DFT results

Ru self-diffusion along the (11-24)[1-100] symmetric tilt grain boundary in hcp Ru / RPBE (remark: the same calculation in r2SCAN missed its lab check) / activation energy for Ru vacancy migration along [1-100]: 1.52 eV / activation energy for Ru vacancy migration along [22-4-3]: 1.26 eV / Ru SIA migration energy along [1-100]: 1.85 eV / Ru SIA migration energy along [22-4-3]: 1.27 eV
Si (001) (2×1 phase, H-capped elsewhere), band of the Ge-H stretch of GeH bonded to three Si (one mode per cell) at the reacting site after the step Cl* + H* → HCl(g) (with one atom from each of two neighbouring top atoms that aren't dimerised (SiH-Cl and GeH-H); each site atom also has an outer H), computational cell 2.4 nm² in area / GGA-PBEsol (remark: not checked against measurements; the product may have lower forms) / infrared band strength per cell for out-of-plane polarisation: 20 km/mol
cubic Al3Sc (Pm-3m), isolated [111] wire in vacuum, 0.93 nm in diameter,, 28 atoms per unit cell, composition Al21Sc7 / r²SCAN (remark: not checked against measurements; magnetic here, unlike the bulk, perhaps spuriously) / formation energy per atom relative to the parent bulk crystal at 0 K: 0.777 eV per atom / excess energy per unit nominal surface area at 0 K: 1.69 J/m²
porous organosilicate glass (SiCOH) with a CH3:Si ratio of 2:3 (Si27C18O45H54 model), one N2 molecule, most stable site in a single supercell, center 3.17 Å from the nearest unperturbed host atom, shortest guest–host distance d(N–H) = 2.91 Å / rev-vdW-DF2 on r2SCAN+rVV10 geometries (remark: not checked against measurements; the glass is a bond-switching model) / solution energy (relative to the free gas, negative if bound): -0.24 eV
gas-phase reaction GeH3I → GeH2I + H / ωB97M-V//PBE0-D3(BJ) in PySCF / bond dissociation enthalpy at 298 K: 340.6 kJ/mol
gas-phase dissociation InEt → In + C2H5 / r2SCAN-D4//ωB97X-D3(BJ) (remark: not checked against measurements) / bond strength (BDE, 0 K): 1.72 eV
amorphous In-Ga oxide (In:Ga = 3:1), O atom (bonded to 2 In and 2 Ga; to 1 In and 2 Ga without the defect; 2.70 Å from the defect) at an O vacancy holding one H (charge +1; as H on metal; the missing O was bonded to 3 In and 1 Ga; nearest metals Ga at 1.8 Å, In at 2.3 Å, In at 2.4 Å, In at 2.8 Å and In at 3.7 Å) / r²SCAN (remark: not checked against measurements; a learned potential made the glass; without the cell's charged background, about 0.2 eV higher per unit of positive charge; with the core hole its sign may differ) / O 1s binding energy shift in the initial-state approximation, relative to the O mean in the pristine film: 0.71 eV / initial-state chemical shift of the O 1s XPS binding energy from the same atom's defect-free value: 0.10 eV
amorphous oxide of In and Ga in the atomic ratio 1:2, O atom (bonded to 2 In and 2 Ga; 2.49 Å from the defect) at interstitial H (charge -1; as a hydroxyl; nearest metals Ga at 2.3 Å, Ga at 2.5 Å, In at 2.7 Å, Ga at 2.9 Å and In at 3.1 Å) / r²SCAN (remark: not checked against measurements; a learned potential made the glass; metals trap two of the electrons, and in HSE06 such forms are almost never as stable as charge +1; without the cell's charged background, about 0.2 eV higher per unit of positive charge; with the core hole its sign may differ) / O 1s binding energy shift in the initial-state approximation, relative to the O mean in the pristine film: -0.09 eV / initial-state chemical shift of the O 1s XPS binding energy from the same atom's defect-free value: -0.22 eV
the gas-phase dissociation AsFCl2⁺ → AsCl2⁺ + F / ωB97M-V//ωB97X-D3(BJ) (remark: not checked against measurements) / dissociation energy (T = 0 K): 2.28 eV
one Ga atom on free-standing monolayer h-BN with a single B vacancy whose 3 rim atoms are replaced by O / RPBE on r2SCAN+rVV10 geometries (remark: the same calculation in r2SCAN+rVV10 missed its lab check) / maximum binding energy over all sites, relative to the free atom (positive = bound): -0.03 eV / energy at the penetration transition state, referenced to the free atom: 3.31 eV / most favorable site energy, adatom on the perfect sheet as reference: -0.04 eV / energy change from an adatom on the pristine sheet to the transition state for crossing the sheet: 3.24 eV
Sc-Nb co-doped m-ZrO2 (P21/c), 3.12 cat% Sc and 3.12 cat% Nb, zero external stress, random alloy modelled by one Zr30ScNbO64 SQS / r²SCAN (remark: not checked against measurements) / ΔE vs. Pca2_1: -51.0 meV per formula unit
isolated neutral Ne–V atom pair, energy: CM frame, scattering: classical, potential: repulsive part, state: lowest found / scalar-relativistic r2SCAN (remark: not checked against measurements) / cross section for momentum transfer at an energy of 100 eV: 2.57 Å² / cross section for momentum transfer at an energy of 300 eV: 1.36 Å² / cross section for momentum transfer at an energy of 1000 eV: 0.655 Å² / cross section for momentum transfer at an energy of 3000 eV: 0.283 Å²
bare Cu(111), ordered monolayer of the phosphonic acid C8H19O3P (R-PO(OH)2 → RPO3H* + ½ H2, R = octyl), 3.64 molecules per nm², 1 per cell / optB88-vdW on rev-vdW-DF2 geometries (remark: this kind of calculation missed its lab check; such changes were mostly too negative; noisy by about 0.05 eV) / ΔΦ: -0.94 eV
perovskite CaTiO3 with 7 Ti replaced by Sn in a supercell of 8 formula units, single stress-free SQS, space group P-1, pseudocubic axes a ≤ b ≤ c, single-domain response at 0 K and constant strain / r2SCAN+rVV10 with PBEsol's Born charges and ε∞ (remark: this method missed its lab check; r2SCAN+rVV10 overestimates undoped CaTiO3's permittivity) / average static dielectric constant: 19.9 / static dielectric constant ε_0 in the a direction: 24.1 / static dielectric constant along b: 17.7 / total (ionic + electronic) dielectric constant in the c direction: 17.9
fluorinated bixbyite Y2O3(111) surface with 3.1 bridging F/nm², etch step HCl(g) → Cl (on 3 Y) + H (on 1 O) (HCl splitting its H-Cl bond, starting over Y and O), simulation box with 1.94 nm² in-plane area / r2SCAN+rVV10 (remark: not checked against measurements) / energy of the product state with respect to the non-interacting reactants: -2.72 eV
polar o-phase ZrO2 (Pca2_1) doped with Al on 6.25% of cation sites, with 1.56% of the O sites vacant for charge compensation and a further 1.56% vacant uncompensated, zero stress, single Zr30Al2O62 SQS, single domain, axis 1 ∥ long axis, axis 3 ∥ P (fluorite reference) / r2SCAN+rVV10 (remark: not checked against measurements) / stiffness coefficient C44: 69 GPa / stiffness coefficient C55: 49 GPa / stiffness coefficient C66: 101 GPa
hexagonal Ti5Si3 (P6_3/mcm), interstitial tantalum (Ta_i) diffusion / PBEsol on r2SCAN geometries (remark: not checked against measurements) / E_m along [001]: 1.09 eV / upper-bound activation energy for migration in three dimensions: 3.45 eV / E_sol of Ta at the highest saddle point (μ_Ta = E_bulk): 3.85 eV / E_int − E_min, with E_int for the true interstitial and E_min for the lowest-energy form, on a host site: 0.45 eV / activation energy for migration as a true interstitial, with no stop on a host atom's site: 0.64 eV
aqueous [WO(OH)3(H2O)2], distorted octahedral, doublet / ωB97M-V/SMD//B3LYP-D4 with no outer waters / W–O(oxo) Wiberg bond order: 1.73 / smallest W–O(hydroxide) Wiberg bond index (WBI): 0.67 / largest W–hydroxide Wiberg bond order: 0.77 / smallest Wiberg bond order among the W–OH2 bonds: 0.18 / max Wiberg BO for W–aqua bonds: 0.32
polar orthorhombic (Pca21) Hf0.5Zr0.5O2 with Si on 3.12% of the cation sites, stress-free, one quasi-random Zr16Hf15SiO64 cell, uniform polarization reversal through the tetragonal structure / GGA-PBEsol (remark: not checked against measurements) / barrier height for polarization switching: 28.9 meV per formula unit / energy of the switched state referenced to the as-built state, dopants staying on the same sites: -1.0 meV per formula unit / P_s along c (ΔP/2): 50.7 μC/cm2
amorphous InGaZnO4 of low density (5.24 g/cm³), O atom (bonded to 2 In and 2 Zn; 3.41 Å from the defect) at an O vacancy (charge +2; the missing O was bonded to 2 In, 1 Ga and 1 Zn; nearest metals Zn at 1.9 Å, Ga at 2.0 Å, In at 2.3 Å, In at 3.1 Å and In at 3.6 Å) / HSE06 on r2SCAN geometries (remark: such values missed their lab check; a learned potential made the glass; includes a lasting rearrangement of the glass) / electric quadrupole coupling constant C_Q of the O-17 nucleus: -1.77 MHz
SiH2N(C(CH3)(NCH3))(CH3) adsorbed on Ru/Si-terminated CsCl-type RuSi(110) / rev-vdW-DF2 / shortest N–Si bond length between adsorbate and surface: 1.92 Å / shortest Si–Ru bond length between adsorbate and surface: 2.32 Å / shortest bond between an Si atom of the adsorbate and an Si atom of the surface: 2.88 Å / shortest H–Ru bond length between adsorbate and surface: 1.74 Å / longest C–N bond in the adsorbed species: 1.47 Å / length of the C–C bond in the adsorbed state: 1.50 Å
wurtzite BeO, magnesium in an interstitial position (Mg_i) / HSE (remark: the carriers may be the host's own; a lower state may be missing; the guest may have taken a host atom's site; the host's gap may be too narrow; this method missed its lab check) / (0/2+) charge transition level above the VBM: 6.46 eV / (0/2+) charge transition level below the CBM: 3.10 eV
wurtzite AlN with 27.1% Sc on the cation sublattice, (0001) film, biaxial strain ε = +1%, one Al35Sc13N48 quasirandom cell, lowest-lying unconstrained +P to −P path found, 48 f.u. / r²SCAN (remark: not checked against measurements) / barrier height for polarization switching: 64.1 meV per formula unit
atomic H adlayer on the Mo/Si-terminated (110) surface of tetragonal MoSi2, slab area 1.25 × 10⁻¹⁴ cm² per cell / harmonic free energies on r2SCAN+rVV10//rev-vdW-DF2 (remark: not checked against measurements; rough, and ignores reactions) / equilibrium areal density of the adsorbate at 200 °C and a H2 pressure of 10 Pa: 0.0 per nm² / equilibrium areal density of the adsorbate at 300 °C and a H2 pressure of 10 Pa: 0.0 per nm² / equilibrium areal density of the adsorbate at 400 °C and a H2 pressure of 10 Pa: 0.0 per nm²
unsupported 3-cation-layer (001) slab cleaved from ferroelectric o-ZrO2 (Pca21), c as the polar axis, unpassivated, surface polarity assigned as cleaved / HSE06 on r2SCAN+rVV10 geometries (remark: not checked against measurements; the film left that phase as it relaxed, and what it became depends on the search; the k-mesh can miss a band edge) / IE (positive polar face): 8.17 eV / IP (P⁻ surface): 8.18 eV / electron affinity (positive polarization face): 2.83 eV / depth of the conduction band minimum below the vacuum level of the negative polar face: 2.84 eV / calculated band-gap energy (counting any surface states): 5.34 eV
wurtzite AlN (P63mc), Ge on N's site, charge 0, spin 1/2, about C1 symmetry, nucleus: Al with 3 N at 1.88 to 1.89 Å and 1 Ge at 2.26 Å, 2.26 Å from the atom with the most spin / PBEsol on HSE06 geometries (remark: the isotropic part lacks core polarization) / isotropic ²⁷Al HFCC: -10.8 MHz / ²⁷Al anisotropic hyperfine constant b (A∥ = a + 2b): 0.61 MHz
one I atom replacing one Si atom 2.7 Å under the Si-terminated (011) face of IrSi, lattice parameters b < a < c / RPBE on rescaled rev-vdW-DF2 geometries (remark: the same calculation in rev-vdW-DF2 missed its lab check on pure metals; a whole plane shifted sideways, so it may depend on the slab's size; reference state: a whole plane shifted sideways, so it may depend on the slab's size) / E_seg (vs. equivalent site 4.5 Å deep, negative when this site is preferred): 0.57 eV
Si2N2O (Cmc21), interstitial H next to interstitial H, charge +1, spin 1/2, about C1 symmetry, nucleus: Si with 1 O at 1.62 Å and 3 N at 1.72 to 1.73 Å, 2.72 Å from the atom with the most spin / r2SCAN on HSE06 geometries (remark: this charge is never the stable one) / spin density integrated over the atom's Voronoi cell: -0.002 electrons
clean W(110), reaction HfCl4 → HfCl3* + Cl* at a full inhibitor layer of bis(dimethylamino)dimethylsilane (bound by SiMe2(NMe2)2 → SiC4H12N* + C2H6N*; 1.3 per nm²), at a gas pressure of 10 Pa, in a 1.48 nm² simulation cell / transition-state theory on optB88-vdW//r2SCAN+rVV10 (remark: not checked against measurements; from a constrained structure, not a true saddle; the inhibitors move aside, over an unknown barrier; the top may be a constrained point on the way into the layer; with estimated vibrations) / Arrhenius parameter E_a for the rate constant from the adsorbed state at 250 °C: 0.26 eV / decadic logarithm of the rate coefficient in s⁻¹ for reaction out of the adsorbed state at 250 °C: 9.6 / log10 of the rate constant of the reverse reaction in s⁻¹ at 250 °C: 8.0 / log10 of the site-normalized forward reaction rate in s⁻¹ at 250 °C, treating the reaction as irreversible: 1.2
atomic F adsorbed on hydroxylated α-Al2O3(0001), with 15.3 bridging OH per nm², coverage 0.73 per nm², reacted: HF (with H from the surface, unbound) / rev-vdW-DF2//r2SCAN+rVV10 (remark: not checked against measurements; other products may be lower) / adsorption energy with surface reaction, referenced to the gas-phase molecule (exothermic negative): -2.09 eV
MoO2(acac)2 adsorbed on Mo(110), acac: acetylacetonate / detailed balance with unit sticking on RPBE//rev-vdW-DF2 (remark: the same calculation in rev-vdW-DF2 missed its lab check on binding energies; some starts fell apart, so it may be short-lived) / log10 k_des(200 °C) in s⁻¹: -8.0 / log10 k_des(300 °C) in s⁻¹: -2.9 / log10 k_des(400 °C) in s⁻¹: 0.7
orthorhombic NiSi (Pnma), helium in an interstitial position (He_i), ground-state configuration, He adjacent to 4 Si and 6 Ni / r²SCAN / lowest of the three local vibrational mode energies of He (host atoms fixed): 75 meV / He vibrational energy ħω (middle of three modes, frozen host lattice): 90 meV / energy of the highest of the three local vibrational modes of He in a frozen host lattice: 94 meV